Computed values

compound, symmetry, case, functional, remark, result, expt.
Ga2AlInN2As2, "P3m1, No. 156", 3 + 3 superlattice, PBEsol, "doubtful: differences from other cells or methods may come from unequal k-meshes, smearings or other settings", electronic density of states near the Fermi level (within about 0.4 eV) 0.246 states/eV per atom, -
niobium disulfide, -, "freestanding sheet, two layers, turned 180°, S over a hollow", r²SCAN, -, workfunction 6.24 eV, -
La2SbF2Cl, "P4mm, No. 99", -, PBE, -, heat of formation -2.68 eV per atom, -
ordered PtGe0.5Si0.5, "Pmn21, No. 31", -, PBE, -, theoretical density 12.64 g/cm^3; mean NN distance 2.482 Å; lattice parameter a 3.653 Å; b lattice parameter 5.806 Å; cell parameter along the c axis 6.078 Å; mean separation ⟨d⟩ between platinum and its 6 closest neighbors 2.578 Å, -
zirconium disulfide, -, "freestanding sheet, two layers, turned 180°, S over S", PBE, -, ionization energy 6.36 eV, -
ordered GaSe0.5S0.5, -, "freestanding sheet, two layers, turned 180°, S over a hollow", HSE06@PBE, doubtful, ionization energy 5.87 eV, -
In3Ga3P2As2Sb2, "Pmn21, No. 31", 2 + 2 superlattice, PET-MAD-S 1.6+D3(BJ) (machine-learned potential), -, "GH 30.94 GPa; Young's modulus (Voigt–Reuss–Hill average) 78.97 GPa; ν_VRH 0.276; hardness (Vickers, empirical estimate) 4.673 GPa; polycrystalline longitudinal sound velocity 4.327 km s⁻¹; speed of sound (shear waves, polycrystal) 2.407 km s⁻¹", -
hcp cobalt, "P63/mmc, No. 194", -, PBEsol, -, lattice parameter a 2.454 Å; cell parameter along the c axis 3.961 Å; theoretical density 9.471 g/cm^3; mean NN distance 2.435 Å; mean separation ⟨d⟩ between cobalt and its 12 closest neighbors 2.445 Å, "a = 2.51, c = 4.068 Å (hcp, 298 K), density 8.9 g/cm³ (α, hcp, 293 K)"
InS, -, "sheet, two layers, turned 180°, S over S", HSE06, -, calculated smallest valence-to-conduction band gap at the same k-point 2.449 eV, -
Cd3SSe2, Imm2, -, RPBE, -, electron effective mass 0.10 m_0, -
AuCu2, P-3m1, -, PBEsol, -, electronic density of states near the Fermi level (within about 0.4 eV) 0.298 states/eV per atom, -
FePtPdNi, Pmmm, -, PBEsol, -, magnetic moment 1.18 μ_B/atom, -
SnSiCS, -, "freestanding sheet, two layers, parallel, Sn over S", PBE+D3(BJ), -, lattice parameter a 3.480 Å; mean NN distance 2.010 Å; thickness d from the bottommost to the topmost atom 11.77 Å; interlayer separation d (center to center) 7.857 Å, -
cadmium iodide, -, freestanding sheet, HSE06@PBE, -, EA 3.56 eV, -
Mo2SSeTe2, "P3m1, No. 156", -, rev-vdW-DF2, -, heat of formation -0.52 eV per atom, -
ordered AlP0.5As0.5, "R3m, No. 160", -, LDA, -, average high-frequency dielectric constant 8.927; directionally averaged long-wavelength refractive index 2.988, -
In2Ga2P2BiSb, "P3m1, No. 156", 1 + 1 superlattice, PET-MAD-S 1.6 (machine-learned potential), -, bulk elastic modulus 47 GPa, -
half-Heusler LaPtBi, F-43m, -, r²SCAN, doubtful: it includes the strain energy of another functional's geometry, heat of formation -1.18 eV per atom, -
VSSe, -, "freestanding sheet, two layers, parallel, Se over V", revPBE, doubtful, workfunction 5.35 eV, -
molybdenum ditelluride, -, "freestanding sheet, two layers, parallel, Te over a hollow", rev-vdW-DF2, -, lattice parameter a 3.549 Å; mean NN distance 2.737 Å; thickness d from the bottommost to the topmost atom 10.71 Å; interlayer separation d (center to center) 7.084 Å, -
lead hafnate, "P4mm, No. 99", -, PBEsol, -, electron effective mass 0.31 m_0, -
Pd-Ir compound PdIr, "P-3m1, No. 164", 4 + 4 superlattice, MS2, -, electronic density of states near the Fermi level (within about 0.4 eV) 1.508 states/eV per atom, -
Sn3S2Se, "P-3m1, No. 164", -, MACE-MPA-0 (machine-learned potential), -, average volume per atom 26.0 Å^3/atom, -
Ti2Te2P, -, "sheet, two layers, turned 180°, Te over Te", SCAN, -, calculated energy gap 0.00 eV, -
NaLiTeSe, "P3m1, No. 156", 2 + 2 superlattice, PBEsol, -, frequency of the highest optical mode at Γ in the computed cell 245.1 cm-1, -
InMgSiN3, "Cc, No. 9", -, r²SCAN, -, mean separation ⟨d⟩ between magnesium and its 4 closest neighbors 2.092 Å, -
tungsten disulfide, -, "freestanding sheet, two layers, parallel, S over S", r2SCAN+rVV10, -, interlayer binding energy Eb of the two sheets 0.221 J/m^2, -
MoVS2Te2, P3m1, -, LDA, -, magnetic moment 0.10 μ_B/atom, -
lead bromide, -, freestanding sheet, rev-vdW-DF2, -, ionization energy 7.19 eV, -
Ta-V compound TaV, "Cmmm, No. 65", 1 + 1 superlattice, r²SCAN, -, electronic density of states near the Fermi level (within about 0.4 eV) 1.476 states/eV per atom, -
GeSb2Se4, -, "freestanding sheet, two layers, parallel, Se over Se", rev-vdW-DF2, -, lattice parameter a 3.991 Å; mean NN distance 2.786 Å; thickness d from the bottommost to the topmost atom 24.63 Å; interlayer separation d (center to center) 14.11 Å, -
hafnium tantalum niobium carbide (HfTaNb2C4), "P-6m2, No. 187", 1 + 1 superlattice, PBEsol, -, electronic density of states near the Fermi level (within about 0.4 eV) 0.322 states/eV per atom, -